DFT results

formula	symmetry	system	experiment	functional	remark	result
Sr7FeIr2O12	R32	-	-	PBE+U	-	formation energy from the elements -2.5 eV per atom
TiNbCu4	F-43m	-	-	MACE-MPA-0 (machine-learned potential)	without LO-TO splitting	highest optical phonon frequency at Γ 297 cm⁻¹
K3Cl2I	P-6m2	-	-	LDA	-	C13 13.95 GPa; C33 42.09 GPa; C44 12.34 GPa
BaSc2ZrO6	P21/c	-	-	GGA-PBE	doubtful: it includes the strain energy of another functional's geometry	formation energy from the elements -3.2 eV per atom
ordered Cd0.5Hg0.5Te	P3m1	uniaxial strain ε = -2% along [11-20]	-	PET-OMAD-S (machine-learned potential)	-	E_strain 1.502 meV per atom; uniaxial stress σ (positive in tension) -0.712 GPa
Zn3PbTe4	P63mc	-	-	LDA	-	average electron effective mass 0.15 m_e
δ-niobium nitride	-	under 4.5 GPa	NbN (δ, cubic, Fm-3m) at ambient pressure: band gap = 0 eV (a metal, no gap)	GGA-PBEsol	-	calculated E_gap 0.0 eV
Al2PAs	P3m1	+3.6% shear strain between [1-100] and [0001]	-	mBJ	-	orientationally averaged effective hole mass (harmonic average) 0.399 m_e